At the r²SCAN+rVV10 level, the ligand transfer F* + Al(C2H5)3 → C2H5* + AlF(C2H5)2, which hands C2H5 to a top La atom (originally bonded to 9 F) on LaF₃ surface with (0001) orientation (1.33 nm² cell) shows a C-La separation at the saddle point (bond formed in the reaction) of 2.62 Å, an Al-F separation at the saddle point (bond formed in the reaction) of 1.80 Å, an aluminum-carbon distance in the transition-state geometry, for the bond that breaks of 2.60 Å and a lower bound for the TS imaginary mode (magnitude) of 177 cm⁻¹.